Simulation summary

- Hf₄Zr₃ (space group P6₃/m): r²SCAN density of states at the Fermi energy including spin-orbit interaction 0.71 per eV per atom, cohesive energy with SOC 5.83 eV per atom
- RhPdBi₂ (space group P3̄m1): r²SCAN density of states at the Fermi energy including spin-orbit interaction 0.58 per eV per atom
- Tl₁₂PoS₅ (space group C2/m): r2SCAN+rVV10 density of states at the Fermi energy including spin-orbit interaction 0.06 per eV per atom
- Co₂Rh₂Pt (space group C2/m): r²SCAN density of states at the Fermi energy including spin-orbit interaction 0.96 per eV per atom, cohesive energy with SOC 5.00 eV per atom
- Nb2Fe3Pt (space group P63/mmc): r²SCAN density of states at the Fermi energy including spin-orbit interaction 1.09 per eV per atom, cohesive energy with SOC 5.48 eV per atom
- VPd5Pt6 (space group Cmmm): r²SCAN density of states at the Fermi energy including spin-orbit interaction 1.13 per eV per atom
- W4Mn3 (space group P6/mmm): r²SCAN density of states at the Fermi energy including spin-orbit interaction 0.62 per eV per atom, cohesive energy with SOC 5.58 eV per atom
- Y₆SnGe₂Se₃ (space group C2/m): r2SCAN+rVV10 density of states at the Fermi energy including spin-orbit interaction 0.17 per eV per atom
- WMo2Cr (space group F-43m): r²SCAN density of states at the Fermi energy including spin-orbit interaction 0.40 per eV per atom
- Fe₂Pt₃Cu (space group P4/mmm): r²SCAN density of states at the Fermi energy including spin-orbit interaction 0.60 per eV per atom, cohesive energy with SOC 5.04 eV per atom
- ordered Hf₀.₅ZrTi₀.₅Cu (space group P4mm): r²SCAN density of states at the Fermi energy including spin-orbit interaction 0.54 per eV per atom, cohesive energy with SOC 5.06 eV per atom
- Zr₂TaAl (space group P4/mmm): r²SCAN density of states at the Fermi energy including spin-orbit interaction 1.00 per eV per atom, cohesive energy with SOC 5.75 eV per atom
- Ra₃Bi₂FeO₉ (space group P3̄m1): r2SCAN+U density of states at the Fermi energy including spin-orbit interaction 0.08 per eV per atom
- Ba₂Sr₆IrPt (space group Fm3̄m): r²SCAN density of states at the Fermi energy including spin-orbit interaction 0.85 per eV per atom
- LaIr (space group Cmcm): r²SCAN density of states at the Fermi energy including spin-orbit interaction 0.24 per eV per atom, cohesive energy with SOC 5.83 eV per atom
- CuAu₃Zn₄ (space group R3̄m): r²SCAN density of states at the Fermi energy including spin-orbit interaction 0.24 per eV per atom
- Sr₃Ni₆Sb₄P₂ (space group Immm): r²SCAN density of states at the Fermi energy including spin-orbit interaction 0.63 per eV per atom
- Na3Sc2PaS6 (space group C2/m): r²SCAN density of states at the Fermi energy including spin-orbit interaction 0.43 per eV per atom
- Nb₁₂IrPt₃ (space group Pmmm): r²SCAN density of states at the Fermi energy including spin-orbit interaction 0.99 per eV per atom, cohesive energy with SOC 6.61 eV per atom
- Sr₃Cu₂Zn₂Bi₄ (space group P3̄m1): r2SCAN+rVV10 density of states at the Fermi energy including spin-orbit interaction 0.01 per eV per atom
- PuAl3 (space group R-3m): r²SCAN density of states at the Fermi energy including spin-orbit interaction 0.89 per eV per atom
- Hf5Fe4Ag (space group P4/mmm): r²SCAN density of states at the Fermi energy including spin-orbit interaction 0.44 per eV per atom
- LaSn₂Bi₂ (space group Cmcm): r2SCAN+rVV10 density of states at the Fermi energy including spin-orbit interaction 0.56 per eV per atom
- W₃Rh₅ (space group Amm2): r²SCAN density of states at the Fermi energy including spin-orbit interaction 0.78 per eV per atom, cohesive energy with SOC 6.32 eV per atom